Crystal  System  Method  Result
silicon (Si)  Ni_Si, charge state -2, S = 1, approximately C_3v symmetry  PBEsol on HSE06 geometries  net spin on all the Ni atoms 0.62 electrons; net spin on all the Si atoms 1.38 electrons
zinc oxide (ZnO)  Ni_Zn, spin-3/2 defect with charge +1 in a roughly C_3v configuration  PBEsol on HSE06 geometries  net spin on all the Ni atoms 1.84 electrons; net spin on all the O atoms 1.04 electrons; net spin on all the Zn atoms 0.12 electrons